DFT results

crystal  system  theory  remark  result
amorphous HfO2 with 6.7 OH per nm²  MoCl5 adsorbed on a full inhibitor layer of butylphosphonic acid (bound by BuPO3H2 + OH* → PC4H10O3* + H2O; 3.3 per nm²), less one molecule per cell,, 1.19 nm² cell  optB88-vdW//r2SCAN+rVV10  not checked against measurements; includes a rearrangement of the surface; one patch of a glass that a learned potential made  adsorption energy for molecular (undissociated) adsorption, negative if favorable -1.49 eV
*SiH2CH3 → *SiHCH3 + *H on C54-TiSi2(111) (Si-terminated)  -  optB88-vdW//rev-vdW-DF2  not checked against measurements  reaction energy with each species adsorbed separately -0.11 eV
β-ZrF4(100) with one added ZrF4 unit  reaction Zr(NH3)2* + 4 F* → ZrF4(NH3)2(g) at the added Zr atom (originally bonded to 6 F), 1.54 nm² surface cell  RPBE//r2SCAN+rVV10  not checked against measurements  desorption energy (E_des) of the etch product 0.12 eV
zinc-blende SiC  As in an interstitial position (As_i), best-case growth conditions for incorporation, μ_As = 0 eV with the elemental standard state as zero  r2SCAN with HSE06 band edges  a lower state may be missing; an unsure finite-size correction; not checked against measurements  formation energy (charge +3, Fermi level at VBM) 5.62 eV
the gas-phase reaction Pt(CH3)2(CO)2 → Pt(CO)2 + C2H6  -  r2SCAN-D4//PBE0-D3(BJ)  the same calculation in ωB97M-V missed its lab check on main-group barriers  transition-state enthalpy relative to reactants at 298 K, one step 184.8 kJ mol⁻¹
OH-terminated SiO2(101) (α-cristobalite, single silanols, 4.9 OH nm⁻²)  etch step (*O)3Si(OH) + H3PO4(g) → (*O)2Si(OH)(OPO(OH)2) + *OH (H3PO4 breaking the Si-O back bond), 1.63 nm² surface cell  HSE06-D3(BJ)//r2SCAN+rVV10  -  calculated band gap of the thin slab before the reaction step, including surface states 7.75 eV; vacuum-aligned HOMO level of the starting slab -9.20 eV; vacuum-referenced lowest unoccupied eigenvalue of the slab prior to the step -1.44 eV; calculated electronic band gap of the thin slab in the transition structure, with surface states included 7.46 eV; calculated band gap of the thin slab with adsorbed products, including surface states 7.35 eV
gas-phase dissociative ionization e⁻ + In(NMe2) → In⁺ + NMe2 + 2 e⁻  -  PBE0-D3(BJ)//ωB97X-D3(BJ)  not checked against measurements  reaction threshold energy from thermochemistry at 0 K 8.18 eV
isolated neutral Ga–Bi diatomic system  different orbitals for different spins, lowest state found  scalar-relativistic r2SCAN  -  number of unpaired electrons (n_α − n_β) at r = 1.8 Å 0.00; number of unpaired electrons (n_α − n_β) at r = 2 Å 0.00; number of unpaired electrons (n_α − n_β) at r = 2.2 Å 2; number of unpaired electrons (n_α − n_β) at r = 2.4 Å 2